Simulation summary

[r2SCAN with spin–orbit coupling] CsTcO4 in Pnma, holes (remark: The holes are so heavy that they may hop rather than move in bands, which the calculation assumes): Seebeck coefficient S at T = 300 K and doping concentration 1e+18 cm⁻³ = 800 μV K⁻¹, Seebeck coefficient S at T = 300 K and doping concentration 1e+19 cm⁻³ = 602 μV K⁻¹, Seebeck coefficient S at T = 300 K and doping concentration 1e+20 cm⁻³ = 404 μV K⁻¹, Seebeck coefficient S at T = 300 K and doping concentration 1e+21 cm⁻³ = 211 μV K⁻¹